Simulation summary

- reaction Ru(chd)* → Ru* + chd* on Al-terminated RuAl(100) precovered with 9.3 Al per nm², 1.07 nm² cell, chd: 1,3-cyclohexadiene: harmonic transition-state theory on RPBE//rev-vdW-DF2 (remark: only an estimate, as no saddle converged) lg(k<sub>fwd</sub>/s⁻¹) at 200 °C -4.8, lg(k<sub>fwd</sub>/s⁻¹) at 300 °C -1.5, lg(k<sub>fwd</sub>/s⁻¹) at 400 °C 0.8, log₁₀(k_−1/s⁻¹), reverse step, per site with θ = 1 for each reacting adsorbate, T = 300 °C 6.3
- elementary step cyclo[C(CHCH<sub>3</sub>)CCCHCH]_ads → cyclo[C(CHCH<sub>2</sub>)CCCHCH]_ads + H_ads at the Si-terminated NiSi<sub>2</sub>(111) surface: harmonic transition-state theory on optB88-vdW//rev-vdW-DF2 (remark: the same calculation in rev-vdW-DF2 missed its lab check on barriers) lg(k<sub>fwd</sub>/s⁻¹) at 200 °C 3.9, lg(k<sub>fwd</sub>/s⁻¹) at 300 °C 5.7, lg(k<sub>fwd</sub>/s⁻¹) at 400 °C 6.9, log₁₀(k_−1/s⁻¹), reverse step, per site with θ = 1 for each reacting adsorbate, T = 300 °C 7.4
- the reaction CHCC* → CH* + C2* on Al/Co-terminated CoAl(110): harmonic transition-state theory on rev-vdW-DF2 (remark: this method missed its lab check on barriers; the barrier may be too low, as DFT didn't follow the whole path) lg(k<sub>fwd</sub>/s⁻¹) at 200 °C 4.9, lg(k<sub>fwd</sub>/s⁻¹) at 300 °C 6.3, lg(k<sub>fwd</sub>/s⁻¹) at 400 °C 7.3
- reaction Ir(EtCp)(chd)* → Ir(EtCp)* + chd* on Ir(111), chd: 1,3-cyclohexadiene: harmonic transition-state theory on rev-vdW-DF2 (remark: this method missed its lab check on barriers; the path may rise further; only an estimate, as no saddle converged) lg(k<sub>fwd</sub>/s⁻¹) at 200 °C 7.0, lg(k<sub>fwd</sub>/s⁻¹) at 300 °C 8.1, lg(k<sub>fwd</sub>/s⁻¹) at 400 °C 8.9, log₁₀(k_−1/s⁻¹), reverse step, per site with θ = 1 for each reacting adsorbate, T = 300 °C -19.1, log10 of the reactive sticking coefficient at 300 °C -0.1
- the reaction SiH3SiH2* → SiH3* + SiH2* on Si-terminated CoSi2(111): harmonic transition-state theory on optB88-vdW//rev-vdW-DF2 (remark: the same calculation in rev-vdW-DF2 missed its lab check on barriers; a bond is so stretched that an adsorbate may be little more than its pieces; no saddle was found on the path) lg(k<sub>fwd</sub>/s⁻¹) at 200 °C 12.9, lg(k<sub>fwd</sub>/s⁻¹) at 300 °C 13.0, lg(k<sub>fwd</sub>/s⁻¹) at 400 °C 13.1
- surface reaction CH<sub>3</sub>C(C)CH<sub>3</sub>* → CH<sub>3</sub>C(C)CH<sub>2</sub>* + H* on the Al-terminated γ-TiAl(110) surface: harmonic transition-state theory on RPBE//rev-vdW-DF2 lg(k<sub>fwd</sub>/s⁻¹) at 200 °C 1.7, lg(k<sub>fwd</sub>/s⁻¹) at 300 °C 3.7, lg(k<sub>fwd</sub>/s⁻¹) at 400 °C 5.1, log₁₀(k_−1/s⁻¹), reverse step, per site with θ = 1 for each reacting adsorbate, T = 300 °C 2.5
- step Ta(CH<sub>3</sub>)<sub>2</sub>* + H* → Ta(CH<sub>3</sub>)* + CH<sub>4</sub>* on TaSi<sub>2</sub>(10-12) with Si termination: harmonic transition-state theory on optB88-vdW//rev-vdW-DF2 (remark: the same calculation in rev-vdW-DF2 missed its lab check on barriers) log10 of the forward reaction rate per site in s⁻¹ at unit coverages and 200 °C 4.7, log10 of the forward reaction rate per site in s⁻¹ at unit coverages and 300 °C 6.2, log10 of the forward reaction rate per site in s⁻¹ at unit coverages and 400 °C 7.3, log₁₀(k_−1/s⁻¹), reverse step, per site with θ = 1 for each reacting adsorbate, T = 300 °C 0.4
- surface reaction CH<sub>2</sub>CCHC(ads) + O(ads) → CHCCHC(ads) + OH(ads) on Rh(111): harmonic transition-state theory on RPBE//rev-vdW-DF2 log10 of the forward reaction rate per site in s⁻¹ at unit coverages and 200 °C -2.1, log10 of the forward reaction rate per site in s⁻¹ at unit coverages and 300 °C 0.6, log10 of the forward reaction rate per site in s⁻¹ at unit coverages and 400 °C 2.5, log₁₀(k_−1/s⁻¹), reverse step, per site with θ = 1 for each reacting adsorbate, T = 300 °C 3.3
- reaction MoCp2Cl* → MoCp2* + Cl* on Mo(110): harmonic transition-state theory on optB88-vdW//rev-vdW-DF2 (remark: the same calculation in rev-vdW-DF2 missed its lab check on barriers; the barrier may be far too high, as the path may not begin at the reactant's lowest pose) lg(k<sub>fwd</sub>/s⁻¹) at 200 °C 7.9, lg(k<sub>fwd</sub>/s⁻¹) at 300 °C 8.9, lg(k<sub>fwd</sub>/s⁻¹) at 400 °C 9.7, log₁₀(k_−1/s⁻¹), reverse step, per site with θ = 1 for each reacting adsorbate, T = 300 °C 5.8
- *SiIN(C(CH<sub>3</sub>)(NCH<sub>3</sub>))(CH<sub>3</sub>) → *SiN(C(CH<sub>3</sub>)(NCH<sub>3</sub>))(CH<sub>3</sub>) + *I on RuSi(110) (CsCl type, Ru/Si-term.): harmonic transition-state theory on optB88-vdW//rev-vdW-DF2 (remark: the same calculation in rev-vdW-DF2 missed its lab check on barriers; the surface itself rearranges) lg(k<sub>fwd</sub>/s⁻¹) at 200 °C 8.1, lg(k<sub>fwd</sub>/s⁻¹) at 300 °C 8.9, lg(k<sub>fwd</sub>/s⁻¹) at 400 °C 9.4, log₁₀(k_−1/s⁻¹), reverse step, per site with θ = 1 for each reacting adsorbate, T = 300 °C 10.5
- decomposition step of surface-bound cyclic CH<sub>2</sub>CH<sub>2</sub>CH<sub>2</sub>CH<sub>2</sub>CH<sub>2</sub>CH<sub>2</sub> to cyclic CH<sub>2</sub>CH<sub>2</sub>CH<sub>2</sub>CH<sub>2</sub>CH<sub>2</sub>CH plus adsorbed H on Ru(10-11): harmonic transition-state theory on rev-vdW-DF2 (remark: this method missed its lab check on barriers) lg(k<sub>fwd</sub>/s⁻¹) at 200 °C 7.9, lg(k<sub>fwd</sub>/s⁻¹) at 300 °C 8.7, lg(k<sub>fwd</sub>/s⁻¹) at 400 °C 9.3, log₁₀(k_−1/s⁻¹), reverse step, per site with θ = 1 for each reacting adsorbate, T = 300 °C 5.4, log10 of the reactive sticking coefficient at 300 °C -0.4
- decomposition of surface-bound CHCHCHCHCO to surface-bound CCHCHCHCO and hydrogen adatom on Co(0001): harmonic transition-state theory on optB88-vdW//rev-vdW-DF2 (remark: the same calculation in rev-vdW-DF2 missed its lab check on barriers) lg(k<sub>fwd</sub>/s⁻¹) at 200 °C 9.8, lg(k<sub>fwd</sub>/s⁻¹) at 300 °C 10.5, lg(k<sub>fwd</sub>/s⁻¹) at 400 °C 10.9, log₁₀(k_−1/s⁻¹), reverse step, per site with θ = 1 for each reacting adsorbate, T = 300 °C 8.8
- the reaction C2H5* → CH3* + CH2* on Al/Ni-terminated NiAl(110): harmonic transition-state theory on optB88-vdW//rev-vdW-DF2 (remark: the same calculation in rev-vdW-DF2 missed its lab check on barriers) lg(k<sub>fwd</sub>/s⁻¹) at 200 °C -3.2, lg(k<sub>fwd</sub>/s⁻¹) at 300 °C -0.5, lg(k<sub>fwd</sub>/s⁻¹) at 400 °C 1.4, log₁₀(k_−1/s⁻¹), reverse step, per site with θ = 1 for each reacting adsorbate, T = 300 °C 6.7
- the reaction CH2* → CH* + H* on Si-terminated ZrSi2(021) (axes c < a < b): harmonic transition-state theory on r2SCAN+rVV10//rev-vdW-DF2 (remark: the same calculation in rev-vdW-DF2 missed its lab check on barriers) lg(k<sub>fwd</sub>/s⁻¹) at 200 °C 4.7, lg(k<sub>fwd</sub>/s⁻¹) at 300 °C 6.1, lg(k<sub>fwd</sub>/s⁻¹) at 400 °C 7.1, log₁₀(k_−1/s⁻¹), reverse step, per site with θ = 1 for each reacting adsorbate, T = 300 °C 1.6
- the reaction CH2N* → HCN* + H* on Al-terminated Al3Ti(110): harmonic transition-state theory on optB88-vdW//rev-vdW-DF2 (remark: the same calculation in rev-vdW-DF2 missed its lab check on barriers) lg(k<sub>fwd</sub>/s⁻¹) at 200 °C 2.0, lg(k<sub>fwd</sub>/s⁻¹) at 300 °C 3.9, lg(k<sub>fwd</sub>/s⁻¹) at 400 °C 5.2, log₁₀(k_−1/s⁻¹), reverse step, per site with θ = 1 for each reacting adsorbate, T = 300 °C 8.2
- splitting of Al(CH<sub>3</sub>)<sub>2</sub>Br* into Al(CH<sub>3</sub>)Br* and CH<sub>3</sub>* on the Al<sub>3</sub>Ta(110) surface with aluminum as the outermost layer: harmonic transition-state theory on r2SCAN+rVV10//rev-vdW-DF2 (remark: the same calculation in rev-vdW-DF2 missed its lab check on barriers; no saddle was found on the path) lg(k<sub>fwd</sub>/s⁻¹) at 200 °C 10.6, lg(k<sub>fwd</sub>/s⁻¹) at 300 °C 11.4, lg(k<sub>fwd</sub>/s⁻¹) at 400 °C 12.0, log₁₀(k_−1/s⁻¹), reverse step, per site with θ = 1 for each reacting adsorbate, T = 300 °C 13.1, log10 of the reactive sticking coefficient at 300 °C 0.0
- the reaction 2 NH* → NH2* + N* on N/Ti-terminated TiN(100): harmonic transition-state theory on rev-vdW-DF2 (remark: this method missed its lab check on barriers) log10 of the forward reaction rate per site in s⁻¹ at unit coverages and 200 °C 1.9, log10 of the forward reaction rate per site in s⁻¹ at unit coverages and 300 °C 3.6, log10 of the forward reaction rate per site in s⁻¹ at unit coverages and 400 °C 4.9, log₁₀(k_−1/s⁻¹), reverse step, per site with θ = 1 for each reacting adsorbate, T = 300 °C 6.6
- SiBrCl<sub>3</sub>* dissociation into SiCl<sub>3</sub>* and Br* on the Si-terminated C49-TiSi<sub>2</sub>(021) surface (a < c < b): harmonic transition-state theory on rev-vdW-DF2 (remark: this method missed its lab check on barriers; the saddle is mainly another motion than the bond's breaking) lg(k<sub>fwd</sub>/s⁻¹) at 200 °C 7.2, lg(k<sub>fwd</sub>/s⁻¹) at 300 °C 8.1, lg(k<sub>fwd</sub>/s⁻¹) at 400 °C 8.7, log₁₀(k_−1/s⁻¹), reverse step, per site with θ = 1 for each reacting adsorbate, T = 300 °C -3.6, log10 of the reactive sticking coefficient at 300 °C -5.5
- reaction MoCp2* → Mo(cyclo[CCHCHCHCH])(Cp)* + H* on Mo/N-terminated β-Mo2N(001): harmonic transition-state theory on r2SCAN+rVV10//rev-vdW-DF2 (remark: the same calculation in rev-vdW-DF2 missed its lab check on barriers) lg(k<sub>fwd</sub>/s⁻¹) at 200 °C 12.2, lg(k<sub>fwd</sub>/s⁻¹) at 300 °C 12.3, lg(k<sub>fwd</sub>/s⁻¹) at 400 °C 12.3, log₁₀(k_−1/s⁻¹), reverse step, per site with θ = 1 for each reacting adsorbate, T = 300 °C 6.0
- elementary step SiH<sub>3</sub>Cl* + * → SiH<sub>2</sub>Cl* + H* on Mo<sub>3</sub>Si(110) with Si termination: harmonic transition-state theory on rev-vdW-DF2 (remark: this method missed its lab check on barriers) lg(k<sub>fwd</sub>/s⁻¹) at 200 °C 10.6, lg(k<sub>fwd</sub>/s⁻¹) at 300 °C 11.1, lg(k<sub>fwd</sub>/s⁻¹) at 400 °C 11.5, log10 of the reactive sticking coefficient at 300 °C 0.0
- decomposition of chemisorbed or physisorbed AlCl2F to surface-bound AlClF and Cl on Al/Ir-terminated IrAl(110): harmonic transition-state theory on RPBE//rev-vdW-DF2 lg(k<sub>fwd</sub>/s⁻¹) at 200 °C 8.2, lg(k<sub>fwd</sub>/s⁻¹) at 300 °C 8.9, lg(k<sub>fwd</sub>/s⁻¹) at 400 °C 9.5, log₁₀(k_−1/s⁻¹), reverse step, per site with θ = 1 for each reacting adsorbate, T = 300 °C 8.9, log10 of the reactive sticking coefficient at 300 °C 0.0
- decomposition of surface-bound BH<sub>2</sub>Cl to surface-bound BH<sub>2</sub> and chlorine adatom on Ni(111): harmonic transition-state theory on RPBE//rev-vdW-DF2 lg(k<sub>fwd</sub>/s⁻¹) at 200 °C 9.7, lg(k<sub>fwd</sub>/s⁻¹) at 300 °C 10.3, lg(k<sub>fwd</sub>/s⁻¹) at 400 °C 10.7, log₁₀(k_−1/s⁻¹), reverse step, per site with θ = 1 for each reacting adsorbate, T = 300 °C 7.5, log10 of the reactive sticking coefficient at 300 °C 0.0
- the reaction NH2* → NH* + H* on Al/Rh-terminated RhAl(110): harmonic transition-state theory on r2SCAN+rVV10//rev-vdW-DF2 (remark: the same calculation in rev-vdW-DF2 missed its lab check on barriers) lg(k<sub>fwd</sub>/s⁻¹) at 200 °C 4.6, lg(k<sub>fwd</sub>/s⁻¹) at 300 °C 6.1, lg(k<sub>fwd</sub>/s⁻¹) at 400 °C 7.1, log₁₀(k_−1/s⁻¹), reverse step, per site with θ = 1 for each reacting adsorbate, T = 300 °C 1.8
- ScCp2Cl* + AlI<sub>2</sub>* → ScCp2* + AlClI<sub>2</sub>* on the Al/Sc-terminated Al<sub>3</sub>Sc(111) surface: harmonic transition-state theory on optB88-vdW//rev-vdW-DF2 (remark: the same calculation in rev-vdW-DF2 missed its lab check on barriers) log10 of the forward reaction rate per site in s⁻¹ at unit coverages and 200 °C 9.1, log10 of the forward reaction rate per site in s⁻¹ at unit coverages and 300 °C 9.7, log10 of the forward reaction rate per site in s⁻¹ at unit coverages and 400 °C 10.2, log₁₀(k_−1/s⁻¹), reverse step, per site with θ = 1 for each reacting adsorbate, T = 300 °C 10.5
- the reaction SiH2CH3* → SiHCH3* + H* on Si-terminated tetragonal WSi2(112): harmonic transition-state theory on rev-vdW-DF2 (remark: this method missed its lab check on barriers; the saddle has no imaginary mode on a rigid slab) lg(k<sub>fwd</sub>/s⁻¹) at 200 °C 9.5, lg(k<sub>fwd</sub>/s⁻¹) at 300 °C 9.8, lg(k<sub>fwd</sub>/s⁻¹) at 400 °C 10.1, log₁₀(k_−1/s⁻¹), reverse step, per site with θ = 1 for each reacting adsorbate, T = 300 °C 7.0
- the reaction AlH2I* → AlHI* + H* on Cu(111): harmonic transition-state theory on optB88-vdW//rev-vdW-DF2 (remark: the same calculation in rev-vdW-DF2 missed its lab check on barriers) lg(k<sub>fwd</sub>/s⁻¹) at 200 °C 12.3, lg(k<sub>fwd</sub>/s⁻¹) at 300 °C 12.5, lg(k<sub>fwd</sub>/s⁻¹) at 400 °C 12.6, log10 of the reactive sticking coefficient at 300 °C 0.0
- surface reaction Rh(PF<sub>3</sub>)<sub>2</sub>(a) → Rh(PF<sub>3</sub>)(a) + PF<sub>3</sub>(a) on Si-terminated MnP-structured RhSi(011) (axes b < a < c): harmonic transition-state theory on rev-vdW-DF2 (remark: this method missed its lab check on barriers) lg(k<sub>fwd</sub>/s⁻¹) at 200 °C -1.9, lg(k<sub>fwd</sub>/s⁻¹) at 300 °C 0.7, lg(k<sub>fwd</sub>/s⁻¹) at 400 °C 2.5, log₁₀(k_−1/s⁻¹), reverse step, per site with θ = 1 for each reacting adsorbate, T = 300 °C 5.5
- CH<sub>3</sub>CHCH(ads) → CH<sub>2</sub>CHCH(ads) + H(ads) on Al-terminated θ-phase CuAl<sub>2</sub>(001): harmonic transition-state theory on optB88-vdW//rev-vdW-DF2 (remark: the same calculation in rev-vdW-DF2 missed its lab check on barriers) lg(k<sub>fwd</sub>/s⁻¹) at 200 °C 1.3, lg(k<sub>fwd</sub>/s⁻¹) at 300 °C 3.4, lg(k<sub>fwd</sub>/s⁻¹) at 400 °C 4.8, log₁₀(k_−1/s⁻¹), reverse step, per site with θ = 1 for each reacting adsorbate, T = 300 °C 6.8
- bimolecular surface reaction of WOCl<sub>4</sub> and AlH<sub>2</sub> adsorbates to WOCl<sub>3</sub> and AlH<sub>2</sub>Cl adsorbates on the (110) face of tungsten: harmonic transition-state theory on r2SCAN+rVV10//rev-vdW-DF2 (remark: the same calculation in rev-vdW-DF2 missed its lab check on barriers; close to its periodic image, so may depend on the cell's size; the barrier may be far too high, as the path may not begin at the reactant's lowest pose; only an estimate, as no saddle converged) log10 of the forward reaction rate per site in s⁻¹ at unit coverages and 200 °C 5.4, log10 of the forward reaction rate per site in s⁻¹ at unit coverages and 300 °C 6.8, log10 of the forward reaction rate per site in s⁻¹ at unit coverages and 400 °C 7.8, log₁₀(k_−1/s⁻¹), reverse step, per site with θ = 1 for each reacting adsorbate, T = 300 °C -4.8
- splitting of CH<sub>2</sub>NH<sub>2</sub>* into CH<sub>2</sub>* + NH<sub>2</sub>* on the mixed hafnium/nitrogen-terminated HfN(100) surface: harmonic transition-state theory on rev-vdW-DF2 (remark: this method missed its lab check on barriers; the program warned about an electronic state) lg(k<sub>fwd</sub>/s⁻¹) at 200 °C 3.6, lg(k<sub>fwd</sub>/s⁻¹) at 300 °C 5.5, lg(k<sub>fwd</sub>/s⁻¹) at 400 °C 6.8, log₁₀(k_−1/s⁻¹), reverse step, per site with θ = 1 for each reacting adsorbate, T = 300 °C 2.9
- SiH<sub>3</sub>F* → SiH<sub>2</sub>F* + H* on Si/Ti-terminated Ti<sub>5</sub>Si<sub>3</sub>(0001): harmonic transition-state theory on rev-vdW-DF2 (remark: this method missed its lab check on barriers; the program warned about an electronic state; the saddle has no imaginary mode on a rigid slab; the barrier may be too low, as DFT didn't follow the whole path; it probably has a faster way to split; the saddle is mainly another motion than the bond's breaking) lg(k<sub>fwd</sub>/s⁻¹) at 200 °C 7.7, lg(k<sub>fwd</sub>/s⁻¹) at 300 °C 8.6, lg(k<sub>fwd</sub>/s⁻¹) at 400 °C 9.3, log₁₀(k_−1/s⁻¹), reverse step, per site with θ = 1 for each reacting adsorbate, T = 300 °C 0.1
- splitting of SiI<sub>3</sub>CH<sub>2</sub>CHCH<sub>2</sub>* into CH<sub>2</sub>CHCH<sub>2</sub>* + SiI<sub>3</sub>* on the mixed nickel/silicon-terminated NiSi(111) surface: harmonic transition-state theory on rev-vdW-DF2 (remark: this method missed its lab check on barriers) lg(k<sub>fwd</sub>/s⁻¹) at 200 °C 0.9, lg(k<sub>fwd</sub>/s⁻¹) at 300 °C 3.2, lg(k<sub>fwd</sub>/s⁻¹) at 400 °C 4.9, log₁₀(k_−1/s⁻¹), reverse step, per site with θ = 1 for each reacting adsorbate, T = 300 °C -9.7, log10 of the reactive sticking coefficient at 300 °C -0.6